DFT results

r²SCAN run on amorphous InGaZnO₄ (a-InGaZnO₄), O atom (bonded to 2 Ga and 1 Zn; 2.78 Å from the defect) at an O vacancy (charge +2; the missing O was bonded to 1 Ga and 2 Zn; nearest metals Zn at 2.0 Å, Zn at 2.0 Å, Ga at 2.6 Å, Ga at 2.9 Å and In at 3.7 Å) (remark: not checked against measurements; a learned potential made the glass; includes a lasting rearrangement of the glass; without the cell's charged background, about 0.2 eV higher per unit of positive charge; with the core hole its sign may differ) finished: initial-state O 1s binding-energy shift (relative to its element's mean in the defect-free film) = -0.23 eV, initial-state O 1s binding-energy shift (relative to the same atom without the defect) = -0.25 eV